Calculated properties

Q: What does r²SCAN+rVV10//rev-vdW-DF2 give for CHNH2* on Al/Co-terminated CoAl(110) (remark: the same calculation in rev-vdW-DF2 missed its lab check; some starts fell apart, so it may be short-lived; the slab's lower magnetic state isn't used)?
A: The formation energy referenced to gas-phase CH4, NH3 and H2 is 0.84 eV.